Y2RhAl4Ge2 (I4/mmm), (100) surface, 4.2 Å film by HISS => workfunction 3.88 eV
AuAgSb (F-43m), (110) surface, 18.2 Å film by optB88-vdW => workfunction 4.88 eV
BaRh2In (R-3m), (10-10) surface, 8.0 Å film by DFT-PBEsol => workfunction 3.41 eV
Ca3Mg4La (P4/mmm), (110) surface, 11.1 Å film by r2SCAN+SOC => workfunction 3.07 eV
Fe4MoV5(110) surface (P4/mmm, No. 123), film thickness 8.2 Å by DFT (r2SCAN) (remark: doubtful) => workfunction 4.49 eV
Al2Pt4YMg(11-20) surface (R-3m, No. 166), film thickness 10.7 Å by BEEF-vdW => workfunction 4.51 eV
Al3Ga2Zn2(100) surface (C2/m, No. 12), film thickness 5.7 Å by hybrid DFT (HSE06) => workfunction 4.37 eV
IrMnTaTi, thin (110)-oriented layer, about 9 Å thick, with palladium in place of the outermost iridium by HISS => workfunction 4.59 eV
InAg4Au(11-20) surface (P3m1, No. 156), film thickness 8.9 Å by DFT-PBEsol => workfunction 4.28 eV
GaSnBi (I4mm), (100) surface, 12.0 Å film by DFT (r2SCAN) => workfunction 4.09 eV
TiZr2Mg2(110) surface (I4/mmm, No. 139), film thickness 8.5 Å by DFT-PBEsol => workfunction 3.57 eV
W4VSi10(010) surface (Fmmm, No. 69), film thickness 7.8 Å by HISS => workfunction 4.66 eV
IrRuLa4(100) surface (Cmmm, No. 65), film thickness 18.8 Å by DFT (r2SCAN) => workfunction 2.62 eV
PdCaAs2(001) surface (Cmcm, No. 63), film thickness 6.9 Å by hybrid DFT (HSE06) => workfunction 4.28 eV
ScGe3(001) surface (Cmcm, No. 63), film thickness 7.6 Å by DFT (r2SCAN) => workfunction 4.38 eV
TiPt8 (I4/mmm), (100) surface, 16.6 Å film by DFT (LDA) => workfunction 5.44 eV
TiMnFePt (F-43m), (110) surface, 8.5 Å film by DFT-PBEsol (remark: doubtful) => workfunction 4.62 eV
Cu2Au3(110) surface (I4/mmm, No. 139), film thickness 4.0 Å by hybrid DFT (HSE06) => workfunction 5.04 eV
Ir5Ta(010) surface (Cmmm, No. 65), film thickness 11.6 Å by DFT (r2SCAN) => workfunction 5.00 eV
PdY5Te4(100) surface (I4/m, No. 87), film thickness 9.5 Å by DFT-PBEsol => workfunction 3.12 eV
Ni3Pt(11-20) surface (R-3m, No. 166), film thickness 5.2 Å by DFT (LDA) => workfunction 4.75 eV
GaPtZr4(100) surface (I422, No. 97), film thickness 6.7 Å by hybrid DFT (HSE06) => workfunction 3.25 eV
PdRuLa2(110) surface (Fm-3m, No. 225), film thickness 10.1 Å by DFT-PBEsol => workfunction 2.92 eV
Sn4Zn2Sr3, thin (110)-oriented layer, ~9 Å thick, indexed on the ordered crystal's axes, outermost Sn replaced by Si by DFT (LDA) => workfunction 2.73 eV